periclase (MgO), O interstitial (O_{i}), M_tot = 0 μ_B at q = 0, M_tot = 1 μ_B at q = -1; DD-r²SCAN (remark: a lower electronic state was found; one charge is never the lowest (negative U); such values missed their lab check); E_abs for electron photoemission to the conduction band from q = -1 (vertical): 5.81 eV; vertical emission energy for recombination of a valence band hole with the defect in charge state -1: 2.81 eV
monoclinic HfO2, Al-Al pair (AlHf–AlHf), μ_tot(q = -1) = 1 μB, μ_tot(q = -2) = 0 μB, q = -2 in a metastable atomic configuration; HSE (remark: one charge is never the lowest (negative U); the host also self-traps holes; such energies were too low in their lab check); vertical photoionisation energy for hole release from charge state -1: 3.21 eV
rutile GeO2 [P42/mnm, tetragonal], Ag incorporated on the Ge sublattice (AgGe), M_tot = 2 μ_B at q = -1, M_tot = 1 μ_B at q = -2; r²SCAN (remark: such energies were too low in their lab check); E_abs for electron photoemission to the conduction band from q = -2 (vertical): 0.89 eV; vertical emission energy for recombination of a valence band hole with the defect in charge state -2: 1.62 eV
hexagonal La2O3 [P-3m1], Ni on La's site, net spin 6 μB at charge +3 and 5 μB at charge +2; HSE (remark: the same atoms are lower as another defect; the spin is unsure; the host also self-traps holes; such energies were too low in their lab check); vertical photoionisation energy for hole release from charge state +3: 1.60 eV
ordered Hf0.5Zr0.5O2 [Pc, monoclinic], vacancy-vacancy pair (VO–VZr), at an O site coordinated by 1 Hf and 2 Zr (mean distance 2.11 Å), magnetic moment 1 μB in charge state -1 and 0 μB in charge state -2; r²SCAN (remark: one charge is never the lowest (negative U); the host also self-traps holes; such energies were too low in their lab check); vertical photoionisation energy for hole release from charge state -1: 2.04 eV
monoclinic ZrO2 [P21/c], Cl on O's site, on the O site with 3 Zr neighbours at a mean 2.09 Å, net spin 1 μB at charge 0 and 0 μB at charge -1; HSE (remark: such energies were too low in their lab check); E_abs for electron photoemission to the conduction band from q = -1 (vertical): 0.77 eV
CuAu-type In0.5Ga0.5As, As on the Ga site (AsGa), M_tot = 1 μ_B at q = +1, M_tot = 0 μ_B at q = 0; r²SCAN (remark: one charge would lose its carrier to a band; such energies were too low in their lab check); E_abs for electron photoemission to the conduction band from q = 0 (vertical): 0.09 eV; vertical emission energy for recombination of a valence band hole with the defect in charge state 0: 0.21 eV
quartz (SiO2) [P3221, trigonal], P-H pair (P_{Si}–H_{i}), M_tot = 0 μ_B at q = 0, M_tot = 1 μ_B at q = -1; HSE (remark: one charge is never the lowest (negative U); such energies were too low in their lab check); E_abs for electron photoemission to the conduction band from q = -1 (vertical): 2.83 eV; vertical emission energy for recombination of a valence band hole with the defect in charge state -1: 4.99 eV